- WSO2 (space group P4/mmm): r²SCAN (remark: doubtful: the cell and its end members may not have kept one structure) energy of mixing from WO3 and WS3 in the Pm-3m structure 5.727 meV/atom